Computed values

Ag2CdSiO4 in I-4 by hybrid DFT (HSE06) => electron complexity factor (HSE06) 1, minimum eigenvalue of the electron effective mass tensor at the HSE06 level 0.35 mₑ, HSE06 conduction-band effective mass in the heavy-mass direction 0.36 mₑ, assured n-type complexity factor calculated with the HSE06 hybrid functional 1, assured conduction-band density of states effective mass at the HSE06 level 0.35 mₑ
Mg2InTaO6 in R3, no. 146 by hybrid DFT (HSE06) => electron complexity factor (HSE06) 2.9, minimum eigenvalue of the electron effective mass tensor at the HSE06 level 1.17 mₑ, HSE06 conduction-band effective mass in the heavy-mass direction 1.19 mₑ, smallest HSE06 direct gap between the first and second conduction bands near the band edge 0.79 eV, assured n-type complexity factor calculated with the HSE06 hybrid functional 2.9, assured conduction-band density of states effective mass at the HSE06 level 2.41 mₑ
InTa7O19 in P-6c2, no. 188 by hybrid DFT (HSE06) => electron complexity factor (HSE06) 1.5, minimum eigenvalue of the electron effective mass tensor at the HSE06 level 1.23 mₑ, HSE06 conduction-band effective mass in the heavy-mass direction 11.08 mₑ, smallest HSE06 direct gap between the first and second conduction bands near the band edge 0.00 eV, assured n-type complexity factor calculated with the HSE06 hybrid functional 1.5, assured conduction-band density of states effective mass at the HSE06 level 2.34 mₑ
Ca3CrN4 in Pmn21, no. 31 by hybrid DFT (HSE06) => electron complexity factor (HSE06) 2.6, minimum eigenvalue of the electron effective mass tensor at the HSE06 level 1.73 mₑ, HSE06 conduction-band effective mass in the heavy-mass direction 8.74 mₑ, smallest HSE06 direct gap between the first and second conduction bands near the band edge 0.02 eV, assured n-type complexity factor calculated with the HSE06 hybrid functional 2.6, assured conduction-band density of states effective mass at the HSE06 level 4.04 mₑ
PrSbO4 in P21/c, no. 14 by hybrid DFT (HSE06) (remark: without spin-orbit coupling) => electron complexity factor (HSE06) 1, minimum eigenvalue of the electron effective mass tensor at the HSE06 level 0.46 mₑ, HSE06 conduction-band effective mass in the heavy-mass direction 0.73 mₑ, smallest HSE06 direct gap between the first and second conduction bands near the band edge 1.85 eV, assured n-type complexity factor calculated with the HSE06 hybrid functional 1, assured conduction-band density of states effective mass at the HSE06 level 0.54 mₑ
scheelite-type strontium molybdate by hybrid DFT (HSE06) => electron complexity factor (HSE06) 1.1, minimum eigenvalue of the electron effective mass tensor at the HSE06 level 2.01 mₑ, HSE06 conduction-band effective mass in the heavy-mass direction 5.93 mₑ, smallest HSE06 direct gap between the first and second conduction bands near the band edge 0.14 eV, assured n-type complexity factor calculated with the HSE06 hybrid functional 1.1, assured conduction-band density of states effective mass at the HSE06 level 2.73 mₑ
BaZn2O3 in Immm, no. 71 by hybrid DFT (HSE06) => electron complexity factor (HSE06) 1, minimum eigenvalue of the electron effective mass tensor at the HSE06 level 0.31 mₑ, HSE06 conduction-band effective mass in the heavy-mass direction 0.38 mₑ, smallest HSE06 direct gap between the first and second conduction bands near the band edge 2.08 eV, assured n-type complexity factor calculated with the HSE06 hybrid functional 1, assured conduction-band density of states effective mass at the HSE06 level 0.33 mₑ
Ca3CdO4 in Cmmm, no. 65 by hybrid DFT (HSE06) => electron complexity factor (HSE06) 1, minimum eigenvalue of the electron effective mass tensor at the HSE06 level 0.36 mₑ, HSE06 conduction-band effective mass in the heavy-mass direction 0.37 mₑ, smallest HSE06 direct gap between the first and second conduction bands near the band edge 1.66 eV, assured n-type complexity factor calculated with the HSE06 hybrid functional 1, assured conduction-band density of states effective mass at the HSE06 level 0.36 mₑ
hexagonal praseodymium(III) oxide by hybrid DFT (HSE06) (remark: without spin-orbit coupling) => electron complexity factor (HSE06) 1.9, minimum eigenvalue of the electron effective mass tensor at the HSE06 level 0.77 mₑ, HSE06 conduction-band effective mass in the heavy-mass direction 0.94 mₑ, smallest HSE06 direct gap between the first and second conduction bands near the band edge 1.42 eV, assured n-type complexity factor calculated with the HSE06 hybrid functional 1.9, assured conduction-band density of states effective mass at the HSE06 level 1.24 mₑ
barium metatantalate in Pbam, no. 55 by hybrid DFT (HSE06) => electron complexity factor (HSE06) 1.5, minimum eigenvalue of the electron effective mass tensor at the HSE06 level 0.88 mₑ, HSE06 conduction-band effective mass in the heavy-mass direction 3.16 mₑ, smallest HSE06 direct gap between the first and second conduction bands near the band edge 0.16 eV, assured n-type complexity factor calculated with the HSE06 hybrid functional 1.5, assured conduction-band density of states effective mass at the HSE06 level 2.12 mₑ
Ba4Nb2WO12 in R3m, no. 160 by hybrid DFT (HSE06) => electron complexity factor (HSE06) 1.1, minimum eigenvalue of the electron effective mass tensor at the HSE06 level 0.93 mₑ, HSE06 conduction-band effective mass in the heavy-mass direction 6.86 mₑ, smallest HSE06 direct gap between the first and second conduction bands near the band edge 0.12 eV, assured n-type complexity factor calculated with the HSE06 hybrid functional 1.1, assured conduction-band density of states effective mass at the HSE06 level 1.42 mₑ
MgTiN2 in R-3m, no. 166 by hybrid DFT (HSE06) => electron complexity factor (HSE06) 4.3, minimum eigenvalue of the electron effective mass tensor at the HSE06 level 0.42 mₑ, HSE06 conduction-band effective mass in the heavy-mass direction 0.53 mₑ, smallest HSE06 direct gap between the first and second conduction bands near the band edge 2.73 eV, assured n-type complexity factor calculated with the HSE06 hybrid functional 4.3, assured conduction-band density of states effective mass at the HSE06 level 1.20 mₑ
Ra4In6O13 in Iba2, no. 45 by hybrid DFT (HSE06) => electron complexity factor (HSE06) 1, minimum eigenvalue of the electron effective mass tensor at the HSE06 level 0.25 mₑ, HSE06 conduction-band effective mass in the heavy-mass direction 0.26 mₑ, smallest HSE06 direct gap between the first and second conduction bands near the band edge 1.73 eV, assured n-type complexity factor calculated with the HSE06 hybrid functional 1, assured conduction-band density of states effective mass at the HSE06 level 0.25 mₑ
Ruddlesden-Popper SrHo2Al2O7 by hybrid DFT (HSE06) (remark: without spin-orbit coupling) => electron complexity factor (HSE06) 1, minimum eigenvalue of the electron effective mass tensor at the HSE06 level 0.55 mₑ, HSE06 conduction-band effective mass in the heavy-mass direction 0.62 mₑ, smallest HSE06 direct gap between the first and second conduction bands near the band edge 0.62 eV, assured n-type complexity factor calculated with the HSE06 hybrid functional 1, assured conduction-band density of states effective mass at the HSE06 level 0.56 mₑ
Bi3InO6 in Cmc21, no. 36 by hybrid DFT (HSE06) => electron complexity factor (HSE06) 0.9, minimum eigenvalue of the electron effective mass tensor at the HSE06 level 0.56 mₑ, HSE06 conduction-band effective mass in the heavy-mass direction 0.87 mₑ, smallest HSE06 direct gap between the first and second conduction bands near the band edge 0.42 eV, assured n-type complexity factor calculated with the HSE06 hybrid functional 0.9, assured conduction-band density of states effective mass at the HSE06 level 0.67 mₑ
RaCaTi2O6 in P4/mmm, no. 123 by hybrid DFT (HSE06) => electron complexity factor (HSE06) 4.1, minimum eigenvalue of the electron effective mass tensor at the HSE06 level 0.71 mₑ, HSE06 conduction-band effective mass in the heavy-mass direction 0.73 mₑ, smallest HSE06 direct gap between the first and second conduction bands near the band edge 0.00 eV, assured n-type complexity factor calculated with the HSE06 hybrid functional 4.1, assured conduction-band density of states effective mass at the HSE06 level 1.83 mₑ
orthorhombic calcium zirconate in Pnma, no. 62 by hybrid DFT (HSE06) => electron complexity factor (HSE06) 0.9, minimum eigenvalue of the electron effective mass tensor at the HSE06 level 0.76 mₑ, HSE06 conduction-band effective mass in the heavy-mass direction 1.15 mₑ, smallest HSE06 direct gap between the first and second conduction bands near the band edge 0.11 eV, assured n-type complexity factor calculated with the HSE06 hybrid functional 0.9, assured conduction-band density of states effective mass at the HSE06 level 0.87 mₑ
aluminum antimonate in Cmmm, no. 65 by hybrid DFT (HSE06) => electron complexity factor (HSE06) 1, minimum eigenvalue of the electron effective mass tensor at the HSE06 level 0.28 mₑ, HSE06 conduction-band effective mass in the heavy-mass direction 0.43 mₑ, assured n-type complexity factor calculated with the HSE06 hybrid functional 1, assured conduction-band density of states effective mass at the HSE06 level 0.32 mₑ, smallest HSE06 direct gap between the first and second conduction bands near the band edge (up to 5 eV) 3.57 eV
Ba2InTaO6 in Fm-3m by hybrid DFT (HSE06) => electron complexity factor (HSE06) 2.5, minimum eigenvalue of the electron effective mass tensor at the HSE06 level 3.15 mₑ, HSE06 conduction-band effective mass in the heavy-mass direction 3.15 mₑ, smallest HSE06 direct gap between the first and second conduction bands near the band edge 0.00 eV, assured n-type complexity factor calculated with the HSE06 hybrid functional 2, assured conduction-band density of states effective mass at the HSE06 level 4.13 mₑ
tetragonal zircon BiVO4 in I41/amd by hybrid DFT (HSE06) => electron complexity factor (HSE06) 6.2, minimum eigenvalue of the electron effective mass tensor at the HSE06 level 0.56 mₑ, HSE06 conduction-band effective mass in the heavy-mass direction 4.86 mₑ, smallest HSE06 direct gap between the first and second conduction bands near the band edge 0.34 eV, assured n-type complexity factor calculated with the HSE06 hybrid functional 5.9, assured conduction-band density of states effective mass at the HSE06 level 4.05 mₑ
CaCdO2 in P4/mmm, no. 123 by hybrid DFT (HSE06) => electron complexity factor (HSE06) 1, minimum eigenvalue of the electron effective mass tensor at the HSE06 level 0.23 mₑ, HSE06 conduction-band effective mass in the heavy-mass direction 0.23 mₑ, assured n-type complexity factor calculated with the HSE06 hybrid functional 1, assured conduction-band density of states effective mass at the HSE06 level 0.23 mₑ, smallest HSE06 direct gap between the first and second conduction bands near the band edge (up to 5 eV) 3.95 eV
weberite-type Ho3TaO7 by hybrid DFT (HSE06) (remark: without spin-orbit coupling) => electron complexity factor (HSE06) 1.1, minimum eigenvalue of the electron effective mass tensor at the HSE06 level 0.80 mₑ, HSE06 conduction-band effective mass in the heavy-mass direction 3.37 mₑ, smallest HSE06 direct gap between the first and second conduction bands near the band edge 0.16 eV, assured n-type complexity factor calculated with the HSE06 hybrid functional 1.1, assured conduction-band density of states effective mass at the HSE06 level 1.56 mₑ
Ho3ScO6 in Ia-3, no. 206 by hybrid DFT (HSE06) (remark: without spin-orbit coupling) => electron complexity factor (HSE06) 0.9, minimum eigenvalue of the electron effective mass tensor at the HSE06 level 0.61 mₑ, HSE06 conduction-band effective mass in the heavy-mass direction 0.61 mₑ, smallest HSE06 direct gap between the first and second conduction bands near the band edge 0.71 eV, assured n-type complexity factor calculated with the HSE06 hybrid functional 0.9, assured conduction-band density of states effective mass at the HSE06 level 0.59 mₑ
GaAl2N3 in Cm, no. 8 by hybrid DFT (HSE06) => electron complexity factor (HSE06) 1, minimum eigenvalue of the electron effective mass tensor at the HSE06 level 0.28 mₑ, HSE06 conduction-band effective mass in the heavy-mass direction 0.29 mₑ, smallest HSE06 direct gap between the first and second conduction bands near the band edge 1.66 eV, assured n-type complexity factor calculated with the HSE06 hybrid functional 1, assured conduction-band density of states effective mass at the HSE06 level 0.28 mₑ
BaAuO2 in C2/m, no. 12 by hybrid DFT (HSE06) => electron complexity factor (HSE06) 3.8, minimum eigenvalue of the electron effective mass tensor at the HSE06 level 0.61 mₑ, HSE06 conduction-band effective mass in the heavy-mass direction 2.48 mₑ, smallest HSE06 direct gap between the first and second conduction bands near the band edge 1.1 eV, assured n-type complexity factor calculated with the HSE06 hybrid functional 3.3, assured conduction-band density of states effective mass at the HSE06 level 2.27 mₑ
PrTi6As7O24 in P1, no. 1 by hybrid DFT (HSE06) (remark: without spin-orbit coupling) => electron complexity factor (HSE06) 0.9, minimum eigenvalue of the electron effective mass tensor at the HSE06 level 1.79 mₑ, smallest HSE06 direct gap between the first and second conduction bands near the band edge 0.17 eV, assured n-type complexity factor calculated with the HSE06 hybrid functional 0.9, assured conduction-band density of states effective mass at the HSE06 level 3.09 mₑ, smallest HSE06 direct gap between the first and second conduction bands near the band edge (up to 5 eV) 0.17 eV
Sc2TiO5 in Cmc21, no. 36 by hybrid DFT (HSE06) => electron complexity factor (HSE06) 3.3, minimum eigenvalue of the electron effective mass tensor at the HSE06 level 1.14 mₑ, HSE06 conduction-band effective mass in the heavy-mass direction 37.14 mₑ, smallest HSE06 direct gap between the first and second conduction bands near the band edge 0.00 eV, assured n-type complexity factor calculated with the HSE06 hybrid functional 3.3, assured conduction-band density of states effective mass at the HSE06 level 5.55 mₑ
SnGeO4 in I41md by hybrid DFT (HSE06) => electron complexity factor (HSE06) 1, minimum eigenvalue of the electron effective mass tensor at the HSE06 level 0.22 mₑ, HSE06 conduction-band effective mass in the heavy-mass direction 0.27 mₑ, assured n-type complexity factor calculated with the HSE06 hybrid functional 1, assured conduction-band density of states effective mass at the HSE06 level 0.25 mₑ, smallest HSE06 direct gap between the first and second conduction bands near the band edge (up to 5 eV) 3.51 eV
IrP3O9 in P-1 by hybrid DFT (HSE06) => electron complexity factor (HSE06) 1.1, minimum eigenvalue of the electron effective mass tensor at the HSE06 level 2.01 mₑ, HSE06 conduction-band effective mass in the heavy-mass direction 4.80 mₑ, smallest HSE06 direct gap between the first and second conduction bands near the band edge 0.11 eV, assured n-type complexity factor calculated with the HSE06 hybrid functional 0.9, assured conduction-band density of states effective mass at the HSE06 level 2.09 mₑ
HgCdO2 in C2/m by hybrid DFT (HSE06) => electron complexity factor (HSE06) 1.1, minimum eigenvalue of the electron effective mass tensor at the HSE06 level 0.24 mₑ, HSE06 conduction-band effective mass in the heavy-mass direction 0.54 mₑ, assured n-type complexity factor calculated with the HSE06 hybrid functional 1.1, assured conduction-band density of states effective mass at the HSE06 level 0.38 mₑ, smallest HSE06 direct gap between the first and second conduction bands near the band edge (up to 5 eV) 4.05 eV
scheelite-type praseodymium arsenate by hybrid DFT (HSE06) (remark: without spin-orbit coupling) => electron complexity factor (HSE06) 1.2, minimum eigenvalue of the electron effective mass tensor at the HSE06 level 0.61 mₑ, HSE06 conduction-band effective mass in the heavy-mass direction 0.91 mₑ, smallest HSE06 direct gap between the first and second conduction bands near the band edge 0.91 eV, assured n-type complexity factor calculated with the HSE06 hybrid functional 1, assured conduction-band density of states effective mass at the HSE06 level 0.46 mₑ
Sc3GaO6 in R-3, no. 148 by hybrid DFT (HSE06) => electron complexity factor (HSE06) 2.3, minimum eigenvalue of the electron effective mass tensor at the HSE06 level 2.76 mₑ, HSE06 conduction-band effective mass in the heavy-mass direction 3.13 mₑ, smallest HSE06 direct gap between the first and second conduction bands near the band edge 0.15 eV, assured n-type complexity factor calculated with the HSE06 hybrid functional 2.3, assured conduction-band density of states effective mass at the HSE06 level 4.26 mₑ